DFT results

At the r²SCAN level, an isolated Ir solute atom in V2Mo2C3 [C2/m] shows a solution energy of Ir on the Mo site of 1.55 eV, a solution energy of Ir on the Mo site at saturation of 2.15 eV and a relaxation volume of Ir on the Mo site of -0.5 Å3.